compound; system; functional; remark; energy barrier to polarisation reversal, ΔEb [meV per formula unit]
polar orthorhombic HfO2 (space group 29) with cation-site Gd at 6.25% and compensating O vacancies on 1.56% of the O sublattice; biaxially strained (+2%) (001) film, single Hf30Gd2O63 SQS, coherent polarization reversal by exchange of the polar and nonpolar spacer layers; LDA; "not checked against measurements; probably an upper bound"; 28.6